Simulation summary

With ωB97M(2)//PBE0-D3(BJ), we obtain for the gas-phase reaction WH2Cp2 → WCp2 + H2 (remark: not checked against measurements) an enthalpy change for the reaction at 298 K of 196.6 kJ mol⁻¹. With ωB97M-V//ωB97X-D3(BJ), we obtain for the gas-phase reaction Al(CH3CH(CH3)O)(CH3)2 + Si(OH)(NH2)3 → Al(CH3CH(CH3)O)(OSi(NH2)3)(CH3) + CH4 (second reactant: a molecular model of a silanol on nitride; surface modeled: silicon nitride) (remark: not checked against measurements) a singlet TS enthalpy relative to isolated reactants (T = 298 K) of -31.1 kJ mol⁻¹.